Relaxed structures from a DFT study of a Si vacancy near the interface of ZrO2/SiO2 on Si(001)

They can include metastable forms and reference structures, such as a clean host or a free molecule. Learned potentials proposed many of the starting structures, and made any amorphous part.

A periodic cell (H8O260Si243Zr66, charge -2), relaxed in HSE06:
577
Lattice="10.8885 10.8885 0 -10.8885 10.8885 0 1.0815 -0.3679 38.1182" pbc="T T T"
O -2.57 8.102 0.209
O -8.04 13.605 0.155
O 2.851 13.605 0.15
O -2.572 18.99 0.214
Si -1.431 9.257 0.293
Si -6.862 14.726 0.309
Si 4.029 14.726 0.305
Si -1.431 20.145 0.295
Si 1.593 1.716 0.437
Si 1.999 7.042 0.399
Si 1.596 12.605 0.435
Si 2.001 17.93 0.399
Si -3.689 6.966 0.517
Si -6.791 9.376 0.456
Si 4.096 9.376 0.455
Si -3.691 17.854 0.522
Si -1.718 3.561 0.639
Si -3.39 12.672 0.605
Si 7.5 12.672 0.598
Si -1.719 14.449 0.647
Si 0.237 8.137 1.573
Si -8.068 10.932 1.647
Si 2.821 10.931 1.645
Si 0.237 19.024 1.573
Si 3.017 5.448 1.74
Si -2.417 10.89 1.743
Si 8.469 10.893 1.742
Si -5.227 13.656 1.686
Si 5.663 13.654 1.679
Si 3.022 16.334 1.737
Si -2.583 5.377 1.818
Si -5.259 8.179 1.771
Si 5.626 8.182 1.774
Si -2.587 16.265 1.826
Si 0.095 2.75 1.873
Si 0.099 13.635 1.872
Si -1.111 6.783 3.021
Si -9.371 9.525 3.025
Si 1.519 9.525 3.024
Si -6.629 12.257 3.008
Si 4.261 12.257 3.004
Si -1.112 17.673 3.023
Si 1.548 4.148 3.093
Si -6.553 6.786 3.15
Si -3.865 9.557 3.076
Si 7.021 9.562 3.076
Si 1.553 15.034 3.09
Si -1.117 1.286 3.215
Si -3.972 4.098 3.17
Si 4.33 6.79 3.152
Si -1.111 12.17 3.214
Si -3.975 14.987 3.183
Si -7.985 8.178 4.407
Si -2.493 8.15 4.399
Si 2.899 8.182 4.413
Si -5.269 10.904 4.411
Si 5.615 10.907 4.413
Si -7.973 13.62 4.406
Si 2.919 13.616 4.404
Si -2.496 19.044 4.398
Si -2.555 2.706 4.459
Si 0.201 5.481 4.468
Si -10.647 10.829 4.519
Si 0.246 10.825 4.522
Si -2.549 13.586 4.459
Si 0.204 16.364 4.463
Si -5.248 5.449 4.556
Si 5.63 5.457 4.562
Si -1.173 4.088 5.801
Si 4.239 4.072 5.831
Si -3.841 6.816 5.831
Si 1.555 6.838 5.81
Si 7.044 6.826 5.83
Si -6.616 9.531 5.785
Si -1.165 9.488 5.822
Si 4.271 9.534 5.792
Si -3.919 12.243 5.803
Si -9.3 12.252 5.813
Si 1.594 12.251 5.816
Si 6.964 12.251 5.804
Si -1.168 14.971 5.796
Si 4.247 14.958 5.824
Si 1.558 17.724 5.801
Si -1.167 20.381 5.819
Si -2.537 10.876 7.138
Si 8.341 10.884 7.134
Si 0.196 2.727 7.158
Si -2.503 5.444 7.211
Si 2.897 5.465 7.163
Si -5.239 8.173 7.157
Si 0.192 8.155 7.198
Si 5.645 8.181 7.166
Si -7.951 10.899 7.182
Si 2.935 10.896 7.196
Si -5.262 13.608 7.165
Si 0.199 13.607 7.158
Si 5.617 13.606 7.179
Si -2.51 16.326 7.188
Si 2.905 16.348 7.151
Si 0.193 19.039 7.183
Si -1.192 1.356 8.496
Si -3.907 4.071 8.537
Si 1.55 4.105 8.518
Si -6.614 6.803 8.515
Si 4.29 6.789 8.524
Si -9.335 9.522 8.519
Si -3.881 9.534 8.518
Si 1.551 9.525 8.54
Si 7.012 9.542 8.523
Si -6.592 12.256 8.544
Si -1.198 12.252 8.503
Si -3.901 14.96 8.524
Si 1.553 15.001 8.505
Si -1.15 6.812 8.589
Si 4.289 12.257 8.573
Si -1.157 17.692 8.553
Si 11.036 10.864 9.847
Si 2.958 2.793 9.864
Si 0.221 5.444 9.928
Si 5.635 5.423 9.898
Si -7.959 8.174 9.888
Si -2.538 8.194 9.922
Si 2.938 8.163 9.884
Si 8.339 8.161 9.893
Si -5.198 10.907 9.881
Si 0.143 10.875 9.863
Si 5.671 10.89 9.909
Si -2.565 13.583 9.891
Si 8.328 13.578 9.894
Si 2.914 13.664 9.883
Si 0.198 16.32 9.893
Si 5.625 16.33 9.894
Si 1.554 1.375 11.073
Si 1.505 12.277 11.141
Si -1.215 4.086 11.213
Si -3.927 6.824 11.248
Si 7.032 6.752 11.239
Si -6.553 9.54 11.208
Si 4.332 9.501 11.239
Si -1.249 15.024 11.195
Si 1.547 17.713 11.243
Si 4.38 4.017 11.323
Si 1.618 6.801 11.287
Si 9.685 9.524 11.273
Si -1.213 9.575 11.322
Si 7.008 12.217 11.335
Si -3.955 12.285 11.316
Si 4.285 14.992 11.306
Si 0.169 2.657 12.435
Si -7.932 10.984 12.418
Si 2.929 10.954 12.428
Si 0.094 13.594 12.467
Si -2.57 5.464 12.589
Si 3.045 5.465 12.639
Si 5.682 8.106 12.621
Si 0.207 8.179 12.592
Si -2.671 16.202 12.639
Si 2.932 16.414 12.636
Si 0.175 19.061 12.615
Si -5.231 8.194 12.663
Si 8.312 10.799 12.745
Si -2.613 10.926 12.729
Si 5.646 13.604 12.688
Si -5.035 13.755 12.802
Si 1.541 4.035 13.713
Si -9.25 9.615 13.727
Si 1.479 14.963 13.744
Si 1.614 9.617 13.794
Si -6.567 12.25 13.842
Si -1.268 17.673 13.835
Si -1.177 6.824 13.941
Si 9.767 12.22 13.919
Si 4.241 12.184 13.956
Si -1.317 12.436 14
Si 6.989 15.012 14.04
Si 4.456 6.749 14.125
Si -6.67 6.939 14.082
Si 6.971 9.371 14.175
Si -3.914 9.513 14.176
Si 2.656 2.495 15.041
Si 0.556 0.22 15.136
Si 0.039 5.179 15.052
Si 2.581 13.424 15.078
Si -0.019 16.153 15.062
Si -2.172 2.975 15.191
Si 3.295 8.693 15.215
Si -7.656 8.813 15.228
Si -5.845 10.449 15.212
Si 5.081 10.355 15.224
Si 0.439 11.163 15.183
Si -5.051 5.779 15.329
Si -2.42 14.208 15.318
O -3.714 15.247 15.399
Si 6.386 5.809 15.455
Si 8.077 7.597 15.453
Si -2.671 7.864 15.477
O 1.583 1.395 15.616
O 1.496 12.329 15.619
O -1.057 4.091 15.673
O -1.1 15.094 15.745
O -3.842 6.774 15.786
H 0.806 5.81 16.149
H 0.771 16.809 16.133
O 3.086 3.327 16.385
O 3.046 14.204 16.435
O 8.177 13.105 16.543
O 0.247 21.195 16.54
O 0.295 10.296 16.586
H 5.356 10.776 16.63
H -5.569 10.867 16.619
O -2.752 13.205 16.587
O 2.482 8.665 16.69
O 2.425 19.591 16.7
O 5.148 16.277 16.761
O 5.545 5.713 16.885
O -2.001 8.099 16.982
O -2.18 18.768 17.001
Si 1.282 9.393 17.519
Si 1.209 20.316 17.512
Si 2.644 3.468 17.924
O -0.835 5.953 18.048
Si 7.903 13.625 18.041
Si 2.603 14.274 17.98
O 6.508 14.442 17.995
O 1.115 4.055 18.087
Si -3.016 13.654 18.106
O 1.094 14.888 18.142
O -0.801 16.822 18.113
Si 5.414 4.798 18.195
Si -1.099 7.542 18.213
O 0.33 8.291 18.23
O -4.4 14.487 18.172
Si 5.334 15.536 18.165
Si -1.171 18.39 18.218
O 0.212 19.234 18.195
O -1.621 3.502 18.513
O 3.868 4.376 18.521
O 2.709 2.019 18.638
O 2.667 12.8 18.618
O -1.637 14.384 18.607
Si -0.348 4.528 18.656
O 1.966 10.274 18.704
O -8.991 10.355 18.664
O 3.849 15.085 18.663
Si -0.352 15.393 18.718
O -3.356 12.385 19.028
O 7.543 12.411 19.028
O -4.957 5.579 19.358
O 5.922 5.678 19.461
Si 2.059 11.648 19.544
Si -8.828 11.726 19.509
O -1.847 7.784 19.673
O -1.888 18.649 19.696
O 0.572 1.345 19.944
O 0.562 12.143 19.957
O -4.222 10.111 20.057
O 6.689 10.117 20.055
O -0.149 4.735 20.247
Si -3.337 11.46 20.327
Si 7.572 11.468 20.32
O -0.126 15.615 20.304
O -1.759 11.136 20.582
O 9.157 11.155 20.551
Si -4.508 5.203 20.865
O -7.958 11.502 20.86
O 2.932 11.477 20.899
Si -4.509 16.106 20.933
Si -0.461 1.058 21.124
Si -0.479 11.919 21.143
O -3.057 4.566 21.152
O -3.059 15.463 21.199
Si -1.676 8.012 21.269
Si -1.686 18.891 21.286
Zr -4.897 8.814 21.355
Zr 6.003 8.817 21.353
O -5.593 15.047 21.547
O 5.294 15.059 21.521
O -4.527 6.666 21.583
O 6.357 6.669 21.675
O -0.508 8.96 21.686
O -3.824 12.134 21.709
O 7.09 12.131 21.709
O -0.521 19.854 21.685
O 3.277 5.779 21.776
O 3.264 16.663 21.77
Zr -1.148 4.491 21.856
Zr -1.153 15.369 21.891
O -0.84 2.426 21.975
O -6.738 8.248 21.98
O 4.166 8.251 22.012
O -0.84 13.302 21.978
O -1.552 6.603 22.124
O -3.027 8.577 22.079
O 7.858 8.585 22.099
O 2.848 3.178 22.229
O 2.859 14.058 22.237
O -1.553 17.494 22.158
Si 3.902 4.38 22.292
O 1.571 7.7 22.261
Si 3.904 15.27 22.28
O 1.562 18.59 22.255
O 0.228 0.309 22.393
O 0.204 11.185 22.424
Si 3.037 7.199 22.49
Si 3.029 18.087 22.478
O -5.479 10.279 22.655
O 5.426 10.275 22.656
Zr -7.767 11.94 22.771
Zr 3.131 11.935 22.806
O 0.402 4.817 23.232
Zr 0.709 9.241 23.215
Zr 0.705 20.133 23.205
O 0.401 15.703 23.253
Zr -3.301 6.643 23.396
O -8.282 9.987 23.357
O 2.607 9.979 23.374
Zr -3.297 17.534 23.44
Zr -4.306 11.766 23.597
Zr 6.594 11.765 23.598
O -6.029 12.812 23.657
O 4.88 12.819 23.66
O 1.623 1.836 23.826
O 1.618 12.724 23.828
O 3.864 4.59 23.947
O -4.411 5.031 23.944
O 3.869 15.487 23.936
Zr -0.439 1.563 24.034
O -2.026 4.894 24.022
O -4.412 15.913 23.965
O -4.995 7.625 24.148
Zr -0.443 12.447 24.051
O -2.465 12.9 24.105
O 8.427 12.899 24.1
O -2.026 15.787 24.056
O 3.354 18.107 24.144
O 3.355 7.209 24.156
O 5.896 7.622 24.205
Zr -6.439 9.223 24.229
Zr 4.461 9.212 24.232
Zr 1.855 3.845 24.255
Zr 1.863 14.733 24.259
Zr -0.459 6.044 24.822
O 0.583 7.851 24.782
O -0.238 10.636 24.849
O 10.648 10.64 24.833
Zr -0.453 16.936 24.84
O 0.593 18.742 24.779
O -2.161 7.46 24.869
O -2.147 18.361 24.899
O -4.645 10.175 24.981
O 6.247 10.179 24.985
Zr 5.04 5.936 25.121
Zr 7.525 14.525 25.14
Zr 5.043 16.834 25.102
O -7.162 11.196 25.221
O 3.728 11.209 25.21
Zr -3.368 14.521 25.156
O 0.119 3.08 25.353
O 0.125 13.968 25.363
O 1.379 5.494 25.559
O -4.317 12.591 25.612
O 6.584 12.593 25.616
O 1.388 16.383 25.567
Zr -6.358 13.084 25.805
Zr 4.544 13.088 25.812
O 2.716 3.035 26
O 2.725 13.921 26
Zr 2.147 7.325 26.141
O -7.168 8.768 26.142
O 3.715 8.772 26.141
O -5.295 14.906 26.08
O 5.603 14.915 26.06
Zr 2.154 18.215 26.139
O -4.181 6.29 26.456
O 6.715 6.276 26.471
O 3.756 6.037 26.648
O -2.276 9.78 26.629
O 8.62 9.783 26.64
O 3.765 16.924 26.639
O -1.099 6.02 26.703
O -1.091 16.905 26.721
Zr -2.576 7.596 26.879
Zr 8.314 7.595 26.9
Zr -0.356 10.432 26.915
Zr 10.54 10.441 26.908
Zr -4.069 10.671 26.859
Zr 6.825 10.671 26.862
O 1.488 0.794 27.004
O -2.887 3.764 27.041
O 1.296 9.14 27.014
Zr -7.843 10.471 27.044
Zr 3.044 10.475 27.038
O 1.485 11.681 27.007
O 1.295 20.029 27.013
O -2.89 14.645 27.056
O -0.939 1.477 27.171
O -0.944 12.359 27.172
Zr 0.951 2.738 27.26
Zr 0.951 13.624 27.263
O -6.167 11.808 27.471
O 4.728 11.801 27.468
O -4.391 8.858 27.697
O 6.503 8.855 27.699
Zr -4.376 4.925 28.018
Zr -4.375 15.809 28.036
O -0.899 7.96 28.132
O 1.9 6.881 28.194
O 1.911 17.773 28.193
O -0.903 18.841 28.151
O -0.485 3.941 28.326
O -3.616 12.04 28.302
O 7.275 12.045 28.302
O -0.486 14.821 28.335
O 2.26 3.773 28.455
Zr -1.985 13.385 28.549
Zr 8.903 13.393 28.544
O 2.26 14.661 28.455
Zr 3.371 5.479 28.648
O -5.968 14.586 28.632
O 4.924 14.579 28.606
Zr 3.373 16.367 28.641
O -2.846 6.195 28.672
O -2.846 17.076 28.69
Zr -0.915 5.891 28.875
Zr -0.915 16.77 28.889
O -5.671 6.41 28.987
O 5.214 6.414 28.991
O -8.079 9.69 29.03
O 2.811 9.692 29.026
O -0.255 10.348 29.018
O 10.637 10.349 29.01
Zr 0.844 8.531 29.13
Zr 0.843 19.416 29.131
Zr 5.613 12.781 29.347
Zr -5.278 12.778 29.351
O 0.895 1.892 29.53
Zr -5.099 8.344 29.542
Zr 5.787 8.347 29.543
O 0.896 12.777 29.532
O -3.577 14.35 29.568
O 7.311 14.359 29.56
O -5.47 10.511 29.813
O 5.418 10.512 29.813
O -7.156 12.409 30.037
O 3.734 12.412 30.033
O 0.164 6.971 30.258
O 0.176 17.851 30.263
Zr 2.349 2.974 30.361
O -1.639 12.746 30.439
O 9.248 12.75 30.431
Zr 2.348 13.863 30.361
O 2.868 5.117 30.524
O -3.494 8.236 30.548
O 7.392 8.235 30.548
O 2.879 16.001 30.521
Zr -7.265 10.374 30.684
Zr 3.621 10.376 30.682
Zr 10.891 11.381 30.748
Zr 0.004 11.38 30.754
O -1.325 4.638 30.932
O -1.326 15.526 30.937
O 0.929 9.375 31.045
O 0.921 20.263 31.044
O -6.434 8.502 31.075
O 4.451 8.504 31.075
O -5.03 13.385 31.422
O 5.857 13.392 31.416
Zr -2.96 14.139 31.577
Zr 7.929 14.143 31.57
O 1.953 0.874 31.773
O 1.956 11.765 31.773
O 1.074 3.69 31.857
O 1.075 14.583 31.856
Si -3.168 8.426 32.117
Si 7.72 8.425 32.117
O 3.534 3.408 32.221
Si -0.293 4.503 32.155
O 3.532 14.295 32.223
Si -0.293 15.393 32.16
O -3.804 4.944 32.263
Zr 0.284 7.899 32.331
O -3.805 15.829 32.267
Zr 0.284 18.787 32.332
O 2.432 7.225 32.435
O -1.704 7.875 32.371
O 2.433 18.114 32.434
O -1.704 18.762 32.369
O -3.419 9.968 32.504
O 7.468 9.968 32.501
O -1.002 10.982 32.458
O 9.884 10.986 32.451
Zr 2.533 5.195 32.646
Zr 2.534 16.084 32.644
Si -6.05 13.494 32.69
Si 4.84 13.496 32.687
O 0.359 5.836 32.777
O -3.052 12.608 32.812
O 7.833 12.61 32.803
O 0.359 16.724 32.783
O -4.354 7.6 32.942
O 6.535 7.599 32.942
O -7.687 9.854 32.875
O 3.204 9.855 32.876
O 4.257 12.019 33.05
Si -2.468 11.144 33.115
Si 8.418 11.147 33.109
O -6.637 12.018 33.053
O 4.757 5.965 33.155
Zr -6.808 7.976 33.16
Zr 4.079 7.977 33.161
Si -8.147 11.38 33.162
Si 2.746 11.382 33.162
O 4.758 16.853 33.154
O -1.089 3.61 33.283
Si -4.487 5.954 33.287
Si 6.401 5.953 33.29
O -1.087 14.497 33.287
O -5.455 14.194 34.036
O 5.436 14.195 34.033
O 0.295 8.724 34.129
O 0.293 19.613 34.131
O 1.922 0.793 34.483
O 1.924 11.685 34.481
O 2.44 5.232 34.599
O 2.443 16.121 34.598
O -3.68 5.843 34.696
O -2.616 10.966 34.734
O 8.272 10.97 34.728
O -3.681 16.732 34.699
Si -0.884 3.444 34.939
Si -0.884 14.332 34.943
O 3.42 7.631 35.005
O 3.422 18.52 35.005
O 0.637 2.885 35.285
O 0.638 13.775 35.288
O -1.625 7.462 35.435
O -2.078 13.393 35.447
O 8.809 13.395 35.444
O -1.625 18.349 35.438
O 3.493 2.523 35.516
O -1.246 4.911 35.498
O 3.495 13.414 35.513
O -1.248 15.799 35.501
Si 1.965 1.942 35.64
Si 2.446 6.472 35.639
Si -0.138 8.144 35.568
Si 1.967 12.832 35.639
Si -5.771 13.674 35.568
Si 5.119 13.675 35.565
Si 2.448 17.36 35.638
Si -0.138 19.031 35.569
Si -2.396 6.059 35.68
O -4.674 12.458 35.697
O 6.215 12.459 35.694
Si -2.397 16.947 35.684
Si -3.062 12.136 35.759
Si 7.826 12.137 35.754
O 0.941 6.995 35.911
O 0.942 17.882 35.91
O -0.086 9.215 36.81
O -5.453 14.668 36.818
O 5.437 14.67 36.814
O -0.087 20.101 36.813
O 1.881 1.237 37.092
O 2.867 5.901 37.095
O 1.884 12.124 37.089
O 2.868 16.79 37.094
O -3.03 6 37.168
O -3.031 16.889 37.172
O -2.732 11.681 37.257
O 8.159 11.679 37.251
H -0.167 3.605 37.419
H -5.065 9.581 37.361
H 5.822 9.581 37.359
H -0.173 14.494 37.425
O -6.793 7.88 38.088
O 4.094 7.879 38.086
